Calculated properties

| Crystal | Symmetry | System | Functional | Remark | Volume [Å³/atom] |
|---|---|---|---|---|---|
| BiSbS3 | Immm | - | DFT (LDA) | doubtful: it relaxed to a cell whose proportions differ from the given one's by over 8% | 24 |
| CaSrTi2O6 | Pmm2 | - | r²SCAN+rVV10 | - | 12 |
| VFe2Ni | R-3m | - | DFT-PBE | - | 11 |
| CuAu-type NaBi | - | - | optB88-vdW | - | 29 |
| YLuH6O6 | P-6 | - | DFT-PBE | - | 9 |
| ordered Co2Hf0.5Zr0.5Si2 | C2/m | uniaxial strain ε = +1% along [100] | DFT-PBE | - | 14 |
| Mg3Y2Bi4 | P-43m | - | DFT-PBE | - | 38 |
| C3Sn | P-4m2 | - | DFT-r2SCAN | - | 10 |